Mn3Pt (P6_3/mmc) (uniaxial [1-100] strain of +1.5%) was studied in DFT-LDA, where its energy relative to the unstrained cell equals 3.201 meV/atom and its uniaxial stress, positive in tension equals 6.070 GPa.

ordered SnSe0.25Te0.75 (P4/mmm) (under biaxial strain of -3% in the (001) plane) was studied in GGA-PBEsol (remark: doubtful), where its energy relative to the unstrained cell equals 27.12 meV/atom.

Within MACE-MPA-0 (machine-learned potential), alpha-Si3N4 (P31c) (-1.6% biaxial strain in the (10-10) plane) is found to have an energy relative to the unstrained cell of 8.209 meV/atom and a mean in-plane stress, positive in tension of -7.867 GPa.

ordered Hg0.5Zn0.5Se (P3m1) (uniaxial [0001] strain of -1%) was studied in GGA-PBE, where its energy relative to the unstrained cell equals 0.534 meV/atom and its uniaxial stress, positive in tension equals -0.638 GPa.